Relaxed structures from a DFT study of CoCl adsorbed on Co/Si-terminated CoSi(100) precovered with 20.5 Co per nm²

They can include metastable forms and reference structures, such as a clean host or a free molecule. Learned potentials proposed many of the starting structures, and made any amorphous part.

A slab (ClCo73Si48, net moment 42.7 μB), relaxed in rev-vdW-DF2 with the first 48 atoms held:
122
Lattice="12.4992 0 0 -3.1248 9.3744 0 0 0 25" pbc="T T F"
Co 0 2.219 6
Co 6.25 2.219 6
Co 3.125 5.344 6
Co 9.374 5.344 6
Co 0 8.469 6
Co 6.25 8.469 6
Si 0.983 0 6.055
Si 7.232 0 6.055
Si 4.107 3.125 6.055
Si 10.357 3.125 6.055
Si 0.983 6.25 6.055
Si 7.232 6.25 6.055
Si 4.687 0.58 6.874
Si 10.937 0.58 6.874
Co 2.468 1.562 6.929
Co 8.718 1.562 6.929
Si 1.562 3.704 6.874
Si 7.812 3.704 6.874
Co -0.657 4.687 6.929
Co 5.593 4.687 6.929
Si -1.562 6.829 6.874
Si 4.687 6.829 6.874
Co 2.468 7.812 6.929
Co 8.718 7.812 6.929
Co 4.687 2.468 8.21
Co 10.937 2.468 8.21
Co 1.562 5.593 8.21
Co 7.812 5.593 8.21
Co -1.562 8.718 8.21
Co 4.687 8.718 8.21
Si 0.58 1.562 8.264
Si 6.829 1.562 8.264
Si 3.704 4.687 8.264
Si 9.954 4.687 8.264
Si 0.58 7.812 8.264
Si 6.829 7.812 8.264
Co 5.344 0 9.139
Co 11.594 0 9.139
Si 3.125 0.983 9.084
Si 9.374 0.983 9.084
Co 2.219 3.125 9.139
Co 8.469 3.125 9.139
Si 0 4.107 9.084
Si 6.25 4.107 9.084
Co -0.906 6.25 9.139
Co 5.344 6.25 9.139
Si 3.125 7.232 9.084
Si 9.374 7.232 9.084
Co -0.002 2.213 10.423
Co 6.26 2.215 10.423
Co 3.123 5.338 10.419
Co 9.379 5.339 10.427
Co 0.003 8.462 10.425
Co 6.25 8.464 10.425
Si 7.239 -0.001 10.475
Si 4.119 3.118 10.461
Si 10.365 3.127 10.483
Si 0.985 6.248 10.476
Si 7.24 6.248 10.476
Si -2.137 9.369 10.472
Si 4.679 0.569 11.294
Si 10.922 0.575 11.297
Co 2.479 1.556 11.339
Si 1.539 3.694 11.298
Si 7.809 3.698 11.303
Co 5.619 4.682 11.338
Si -1.574 6.817 11.304
Si 4.674 6.822 11.298
Co 2.477 7.807 11.349
Co 8.721 7.806 11.348
Co 8.732 1.559 11.351
Co -0.642 4.679 11.366
Co 4.717 2.464 12.591
Co 10.962 2.462 12.623
Si 3.732 4.617 12.63
Co 1.581 5.585 12.611
Co 7.832 5.587 12.619
Co -1.549 8.712 12.604
Co 4.704 8.713 12.614
Si 0.605 1.513 12.691
Si 6.861 1.517 12.704
Si 9.984 4.638 12.719
Si 0.6 7.756 12.713
Si 6.844 7.759 12.714
Co 5.294 0.019 13.5
Co 11.527 -0.001 13.5
Si 3.157 1.032 13.549
Co 2.175 3.131 13.493
Co 8.428 3.136 13.523
Co 5.278 6.248 13.514
Co -0.981 6.25 13.513
Si 9.403 1.019 13.575
Si 6.274 4.154 13.582
Si 3.143 7.293 13.585
Si 9.389 7.269 13.564
Si 0.042 4.174 13.66
Co 3.196 5.297 14.707
Co 0.082 2.187 14.782
Co 6.334 2.23 14.803
Co 9.449 5.358 14.833
Co 0.074 8.507 14.799
Co 6.282 8.452 14.828
Co 4.067 3.04 14.983
Co 10.359 3.106 15.014
Co 7.155 6.177 15.01
Co 0.944 6.254 14.955
Co -2.21 9.297 14.988
Co 4.071 9.317 15
Co 2.363 1.568 15.628
Co 8.621 1.651 15.627
Co 8.576 7.857 15.638
Co 4.699 0.808 15.72
Co 10.934 0.773 15.685
Co 1.638 3.826 15.735
Co 7.802 3.917 15.716
Co 5.442 4.736 15.671
Co -1.591 7.072 15.693
Co 2.33 7.949 15.686
Co -0.746 4.817 15.781
Co 4.576 6.968 15.754
Co 2.426 5.904 16.799
Cl 0.728 4.538 17.702

A slab (ClCo73Si48, net moment 42.7 μB), relaxed in rev-vdW-DF2 with the first 48 atoms held:
122
Lattice="12.4992 0 0 -3.1248 9.3744 0 0 0 25" pbc="T T F"
Co 0 2.219 6
Co 6.25 2.219 6
Co 3.125 5.344 6
Co 9.374 5.344 6
Co 0 8.469 6
Co 6.25 8.469 6
Si 0.983 0 6.055
Si 7.232 0 6.055
Si 4.107 3.125 6.055
Si 10.357 3.125 6.055
Si 0.983 6.25 6.055
Si 7.232 6.25 6.055
Si 4.687 0.58 6.874
Si 10.937 0.58 6.874
Co 2.468 1.562 6.929
Co 8.718 1.562 6.929
Si 1.562 3.704 6.874
Si 7.812 3.704 6.874
Co -0.657 4.687 6.929
Co 5.593 4.687 6.929
Si -1.562 6.829 6.874
Si 4.687 6.829 6.874
Co 2.468 7.812 6.929
Co 8.718 7.812 6.929
Co 4.687 2.468 8.21
Co 10.937 2.468 8.21
Co 1.562 5.593 8.21
Co 7.812 5.593 8.21
Co -1.562 8.718 8.21
Co 4.687 8.718 8.21
Si 0.58 1.562 8.264
Si 6.829 1.562 8.264
Si 3.704 4.687 8.264
Si 9.954 4.687 8.264
Si 0.58 7.812 8.264
Si 6.829 7.812 8.264
Co 5.344 0 9.139
Co 11.594 0 9.139
Si 3.125 0.983 9.084
Si 9.374 0.983 9.084
Co 2.219 3.125 9.139
Co 8.469 3.125 9.139
Si 0 4.107 9.084
Si 6.25 4.107 9.084
Co -0.906 6.25 9.139
Co 5.344 6.25 9.139
Si 3.125 7.232 9.084
Si 9.374 7.232 9.084
Co 0.01 2.216 10.423
Co 6.248 2.213 10.423
Co 3.129 5.339 10.426
Co 9.373 5.339 10.42
Co 0.001 8.464 10.425
Co 6.253 8.462 10.425
Si 0.99 0 10.474
Si 4.116 3.127 10.482
Si 10.368 3.119 10.461
Si 0.99 6.249 10.475
Si 7.235 6.248 10.477
Si 4.113 9.369 10.471
Si 4.672 0.575 11.297
Si 10.928 0.571 11.294
Co 2.482 1.56 11.35
Co 8.729 1.556 11.338
Si 1.558 3.699 11.303
Si 7.789 3.694 11.299
Co -0.632 4.683 11.338
Si -1.576 6.823 11.298
Si 4.675 6.817 11.303
Co 2.471 7.806 11.347
Co 8.727 7.808 11.348
Co 5.607 4.678 11.364
Co 4.713 2.463 12.622
Co 10.965 2.466 12.592
Si 9.981 4.619 12.635
Co 1.581 5.588 12.618
Co 7.828 5.585 12.612
Co -1.545 8.716 12.613
Co 4.701 8.712 12.604
Si 0.61 1.519 12.702
Si 6.855 1.513 12.69
Si 3.733 4.637 12.715
Si 0.594 7.76 12.713
Si 6.849 7.757 12.712
Co 5.277 0.001 13.499
Co 11.543 0.019 13.498
Si 9.406 1.032 13.548
Co 2.177 3.138 13.521
Co 8.424 3.131 13.495
Co 5.266 6.249 13.51
Co -0.974 6.25 13.516
Si 3.153 1.022 13.574
Si 0.024 4.156 13.582
Si 3.139 7.27 13.564
Si 9.393 7.295 13.579
Si 6.289 4.173 13.66
Co 9.44 5.31 14.713
Co 0.082 2.229 14.801
Co 6.333 2.185 14.782
Co 3.196 5.355 14.83
Co 0.033 8.456 14.825
Co 6.327 8.508 14.8
Co 10.314 3.044 14.987
Co 4.109 3.105 15.013
Co 0.906 6.18 15.008
Co 7.182 6.254 14.955
Co -2.181 9.318 14.998
Co 4.042 9.298 14.985
Co 8.618 1.567 15.629
Co 2.367 1.655 15.624
Co 2.323 7.863 15.636
Co 4.681 0.777 15.685
Co 10.954 0.8 15.72
Co 7.884 3.825 15.733
Co 1.547 3.919 15.714
Co -0.809 4.741 15.668
Co 4.654 7.072 15.688
Co 8.586 7.935 15.682
Co 5.499 4.817 15.783
Co -1.665 6.972 15.761
Co 8.663 5.896 16.807
Cl 6.961 4.533 17.7

A slab (ClCo73Si48, net moment 42.7 μB), relaxed in rev-vdW-DF2 with the first 48 atoms held:
122
Lattice="12.4992 0 0 -3.1248 9.3744 0 0 0 25" pbc="T T F"
Co 0 2.219 6
Co 6.25 2.219 6
Co 3.125 5.344 6
Co 9.374 5.344 6
Co 0 8.469 6
Co 6.25 8.469 6
Si 0.983 0 6.055
Si 7.232 0 6.055
Si 4.107 3.125 6.055
Si 10.357 3.125 6.055
Si 0.983 6.25 6.055
Si 7.232 6.25 6.055
Si 4.687 0.58 6.874
Si 10.937 0.58 6.874
Co 2.468 1.562 6.929
Co 8.718 1.562 6.929
Si 1.562 3.704 6.874
Si 7.812 3.704 6.874
Co -0.657 4.687 6.929
Co 5.593 4.687 6.929
Si -1.562 6.829 6.874
Si 4.687 6.829 6.874
Co 2.468 7.812 6.929
Co 8.718 7.812 6.929
Co 4.687 2.468 8.21
Co 10.937 2.468 8.21
Co 1.562 5.593 8.21
Co 7.812 5.593 8.21
Co -1.562 8.718 8.21
Co 4.687 8.718 8.21
Si 0.58 1.562 8.264
Si 6.829 1.562 8.264
Si 3.704 4.687 8.264
Si 9.954 4.687 8.264
Si 0.58 7.812 8.264
Si 6.829 7.812 8.264
Co 5.344 0 9.139
Co 11.594 0 9.139
Si 3.125 0.983 9.084
Si 9.374 0.983 9.084
Co 2.219 3.125 9.139
Co 8.469 3.125 9.139
Si 0 4.107 9.084
Si 6.25 4.107 9.084
Co -0.906 6.25 9.139
Co 5.344 6.25 9.139
Si 3.125 7.232 9.084
Si 9.374 7.232 9.084
Co 0.009 2.213 10.42
Co 6.25 2.216 10.425
Co 3.131 5.341 10.429
Co 9.372 5.337 10.416
Co 0.003 8.464 10.426
Co 6.251 8.464 10.424
Si 7.236 0.001 10.477
Si 4.115 3.127 10.48
Si 10.368 3.114 10.458
Si 0.991 6.25 10.476
Si 7.237 6.252 10.475
Si -2.135 9.37 10.475
Si 4.676 0.575 11.299
Si 10.924 0.568 11.293
Co 2.483 1.555 11.348
Si 1.558 3.697 11.299
Si 7.792 3.697 11.3
Co -0.629 4.677 11.332
Si -1.576 6.82 11.296
Si 4.676 6.823 11.305
Co 8.73 7.807 11.348
Co 8.719 1.56 11.35
Co 5.606 4.685 11.36
Co 2.473 7.807 11.352
Co 4.71 2.465 12.618
Co 10.963 2.458 12.586
Si 9.98 4.609 12.615
Co 1.582 5.587 12.618
Co 7.835 5.596 12.612
Co -1.545 8.708 12.614
Co 4.703 8.716 12.611
Si 0.608 1.511 12.693
Si 6.854 1.523 12.724
Si 3.734 4.641 12.719
Si 0.595 7.758 12.723
Si 6.854 7.766 12.707
Co 5.279 0.002 13.505
Co 11.537 0.022 13.501
Co 2.167 3.13 13.506
Co 8.413 3.151 13.522
Co -0.972 6.234 13.497
Co 5.291 6.265 13.525
Si 3.149 1.022 13.571
Si 9.399 1.033 13.565
Si 0.022 4.149 13.584
Si 6.299 4.167 13.592
Si 3.147 7.274 13.566
Si 9.392 7.295 13.601
Co 9.432 5.275 14.681
Co 0.085 2.214 14.794
Co 6.322 2.248 14.823
Co 3.195 5.359 14.822
Co 0.05 8.478 14.834
Co 6.323 8.484 14.802
Co 10.342 3.034 14.955
Co 4.062 3.072 15
Co 0.896 6.188 15.004
Co 7.221 6.21 15.021
Co -2.19 9.308 14.999
Co 4.045 9.315 14.99
Co 2.36 1.627 15.637
Co 8.598 1.609 15.627
Co 5.482 4.764 15.639
Co 2.339 7.859 15.633
Co 4.701 0.778 15.696
Co 10.925 0.82 15.722
Co 1.54 3.914 15.695
Co -0.82 4.747 15.674
Co -1.654 6.985 15.703
Co 4.672 7.057 15.712
Co 8.553 7.966 15.696
Co 7.854 3.884 15.847
Co 8.934 5.947 16.811
Cl 7.988 4.369 18.053

A slab (ClCo73Si48, net moment 42.3 μB), relaxed in rev-vdW-DF2 with the first 48 atoms held:
122
Lattice="12.4992 0 0 -3.1248 9.3744 0 0 0 25" pbc="T T F"
Co 0 2.219 6
Co 6.25 2.219 6
Co 3.125 5.344 6
Co 9.374 5.344 6
Co 0 8.469 6
Co 6.25 8.469 6
Si 0.983 0 6.055
Si 7.232 0 6.055
Si 4.107 3.125 6.055
Si 10.357 3.125 6.055
Si 0.983 6.25 6.055
Si 7.232 6.25 6.055
Si 4.687 0.58 6.874
Si 10.937 0.58 6.874
Co 2.468 1.562 6.929
Co 8.718 1.562 6.929
Si 1.562 3.704 6.874
Si 7.812 3.704 6.874
Co -0.657 4.687 6.929
Co 5.593 4.687 6.929
Si -1.562 6.829 6.874
Si 4.687 6.829 6.874
Co 2.468 7.812 6.929
Co 8.718 7.812 6.929
Co 4.687 2.468 8.21
Co 10.937 2.468 8.21
Co 1.562 5.593 8.21
Co 7.812 5.593 8.21
Co -1.562 8.718 8.21
Co 4.687 8.718 8.21
Si 0.58 1.562 8.264
Si 6.829 1.562 8.264
Si 3.704 4.687 8.264
Si 9.954 4.687 8.264
Si 0.58 7.812 8.264
Si 6.829 7.812 8.264
Co 5.344 0 9.139
Co 11.594 0 9.139
Si 3.125 0.983 9.084
Si 9.374 0.983 9.084
Co 2.219 3.125 9.139
Co 8.469 3.125 9.139
Si 0 4.107 9.084
Si 6.25 4.107 9.084
Co -0.906 6.25 9.139
Co 5.344 6.25 9.139
Si 3.125 7.232 9.084
Si 9.374 7.232 9.084
Co 0.006 2.214 10.426
Co 6.251 2.214 10.419
Co 3.129 5.34 10.425
Co 9.377 5.34 10.425
Co 0.003 8.463 10.425
Co 6.252 8.462 10.426
Si 4.114 3.129 10.474
Si 10.367 3.125 10.472
Si 0.99 6.248 10.477
Si 7.238 6.248 10.474
Si -2.136 9.372 10.476
Si 4.115 9.363 10.469
Si 4.673 0.568 11.296
Si 10.93 0.571 11.297
Co 8.741 1.556 11.33
Si 1.553 3.697 11.3
Si 7.798 3.7 11.3
Co -0.645 4.683 11.346
Si -1.573 6.822 11.297
Si 4.674 6.824 11.305
Co 8.726 7.806 11.349
Co 2.476 1.556 11.351
Co 5.606 4.687 11.355
Co 2.476 7.805 11.351
Si 6.859 1.5 12.634
Co 4.694 2.457 12.601
Co 10.963 2.464 12.608
Co 1.586 5.586 12.613
Co 7.834 5.596 12.613
Co -1.541 8.708 12.613
Co 4.693 8.716 12.618
Si 0.607 1.508 12.712
Si 3.732 4.64 12.709
Si 9.977 4.636 12.704
Si 0.607 7.764 12.718
Si 6.844 7.766 12.707
Co 5.311 0.005 13.514
Si 9.398 1.02 13.544
Co 2.167 3.129 13.518
Co 8.425 3.13 13.5
Co -0.967 6.248 13.505
Co 5.283 6.262 13.511
Co 8.413 9.373 13.508
Si 3.161 1.011 13.566
Si 0.026 4.144 13.564
Si 6.284 4.206 13.614
Si 3.148 7.274 13.595
Si 9.401 7.262 13.564
Co 6.303 2.25 14.643
Co 0.068 2.223 14.814
Co 3.197 5.337 14.823
Co 9.415 5.328 14.815
Co 0.06 8.465 14.824
Co 6.297 8.482 14.802
Co 10.289 3.037 14.995
Co 4.068 3.067 14.995
Co 7.167 6.149 15.007
Co 0.927 6.161 14.997
Co -2.197 9.302 15.003
Co 4.007 9.273 15.125
Co 2.367 1.604 15.622
Co -0.795 4.731 15.629
Co 8.585 7.851 15.615
Co 4.727 0.802 15.708
Co 10.965 0.754 15.727
Co 8.672 1.511 15.681
Co 1.545 3.899 15.715
Co -1.574 7.014 15.697
Co 4.677 7.007 15.707
Co 2.304 7.845 15.68
Co 7.842 3.788 15.78
Co 5.471 4.726 15.798
Co 6.622 1.732 16.807
Cl 6.481 3.847 17.718

A slab (ClCo73Si48, net moment 42.4 μB), relaxed in rev-vdW-DF2 with the first 48 atoms held:
122
Lattice="12.4992 0 0 -3.1248 9.3744 0 0 0 25" pbc="T T F"
Co 0 2.219 6
Co 6.25 2.219 6
Co 3.125 5.344 6
Co 9.374 5.344 6
Co 0 8.469 6
Co 6.25 8.469 6
Si 0.983 0 6.055
Si 7.232 0 6.055
Si 4.107 3.125 6.055
Si 10.357 3.125 6.055
Si 0.983 6.25 6.055
Si 7.232 6.25 6.055
Si 4.687 0.58 6.874
Si 10.937 0.58 6.874
Co 2.468 1.562 6.929
Co 8.718 1.562 6.929
Si 1.562 3.704 6.874
Si 7.812 3.704 6.874
Co -0.657 4.687 6.929
Co 5.593 4.687 6.929
Si -1.562 6.829 6.874
Si 4.687 6.829 6.874
Co 2.468 7.812 6.929
Co 8.718 7.812 6.929
Co 4.687 2.468 8.21
Co 10.937 2.468 8.21
Co 1.562 5.593 8.21
Co 7.812 5.593 8.21
Co -1.562 8.718 8.21
Co 4.687 8.718 8.21
Si 0.58 1.562 8.264
Si 6.829 1.562 8.264
Si 3.704 4.687 8.264
Si 9.954 4.687 8.264
Si 0.58 7.812 8.264
Si 6.829 7.812 8.264
Co 5.344 0 9.139
Co 11.594 0 9.139
Si 3.125 0.983 9.084
Si 9.374 0.983 9.084
Co 2.219 3.125 9.139
Co 8.469 3.125 9.139
Si 0 4.107 9.084
Si 6.25 4.107 9.084
Co -0.906 6.25 9.139
Co 5.344 6.25 9.139
Si 3.125 7.232 9.084
Si 9.374 7.232 9.084
Co 0.005 2.213 10.425
Co 6.252 2.211 10.424
Co 3.13 5.343 10.423
Co 9.388 5.34 10.413
Co 0 8.467 10.425
Co 6.255 8.467 10.427
Si 0.986 0 10.479
Si 4.116 3.125 10.476
Si 10.367 3.118 10.471
Si 0.99 6.252 10.472
Si 7.24 6.254 10.459
Si 4.115 9.373 10.478
Si 4.676 0.579 11.295
Si 10.927 0.568 11.303
Co 2.478 1.562 11.348
Si 1.555 3.699 11.296
Si 7.796 3.68 11.297
Co -0.638 4.681 11.342
Co 5.603 4.68 11.349
Si -1.575 6.824 11.298
Si 4.68 6.824 11.306
Co 2.477 7.81 11.345
Co 8.727 1.558 11.357
Co 8.723 7.806 11.356
Co 7.861 5.566 12.544
Co 4.716 2.471 12.616
Co 10.961 2.456 12.609
Co 1.582 5.593 12.607
Co -1.554 8.715 12.617
Co 4.706 8.72 12.614
Si 0.604 1.514 12.713
Si 6.859 1.523 12.727
Si 3.733 4.648 12.699
Si 9.987 4.625 12.678
Si 0.597 7.768 12.702
Si 6.85 7.759 12.733
Co 5.276 0.01 13.496
Co 11.539 0 13.522
Co 2.171 3.14 13.511
Co 8.419 3.144 13.538
Co -0.955 6.252 13.497
Co 5.278 6.268 13.515
Si 3.153 1.035 13.556
Si 9.4 1.014 13.574
Si 0.033 4.152 13.561
Si 6.274 4.184 13.603
Si 3.133 7.282 13.568
Si 9.408 7.26 13.591
Co 0.079 2.242 14.818
Co 6.346 2.274 14.818
Co 3.188 5.342 14.794
Co 9.511 5.279 14.797
Co 7.332 6.118 14.808
Co 0.042 8.496 14.797
Co 6.33 8.483 14.868
Co 10.329 3.033 15.002
Co 4.092 3.098 14.998
Co 0.927 6.199 15.001
Co -2.205 9.326 15.023
Co 4.035 9.359 14.984
Co 2.37 1.634 15.617
Co 8.622 1.614 15.643
Co -0.739 4.719 15.64
Co 2.292 7.919 15.629
Co 4.693 0.818 15.68
Co 1.587 3.91 15.721
Co 5.446 4.857 15.709
Co -1.566 7.022 15.693
Co 4.559 7.131 15.683
Co 8.598 7.878 15.683
Co 10.967 0.766 15.754
Co 7.856 3.886 15.83
Co 6.611 6.853 16.751
Cl 6.704 4.701 17.706
